{"compound": "BeCd₂ZnTe₄", "space_group": "I4̄", "method": "DFT (r2SCAN)", "lowest optical phonon at the zone centre (negative if imaginary) [cm⁻¹]": 46.12, "mean lattice thermal conductivity at 300 K [W/(m K)]": 5.625, "lattice thermal conductivity across the c axis at 300 K [W/(m K)]": 5.943, "lattice thermal conductivity along the c axis at 300 K [W/(m K)]": 4.991, "mean lattice thermal conductivity at 300 K with a single isotope of each element [W/(m K)]": 5.772}
{"compound": "Au₂GeSiS₄", "space_group": "Fmm2", "system": "lattice fixed to that of Ag₂GeSiS₄", "method": "DFT (r2SCAN)", "lowest optical phonon at the zone centre (negative if imaginary) [cm⁻¹]": -33.16, "mean electronic relative permittivity": 9.373, "long-wavelength refractive index (mean over directions)": 3.062}
{"compound": "Ba2Ag8ZnHg", "space_group": "P-6m2", "method": "DFT (PBEsol)", "lowest optical phonon at the zone centre (negative if imaginary) [cm⁻¹]": 43.19}
{"compound": "hexagonal cadmium telluride", "system": "+1% [0001] uniaxial strain, lateral dimensions fixed", "method": "DFT (PBEsol)", "lowest optical phonon at the zone centre (negative if imaginary) [cm⁻¹]": 27.69}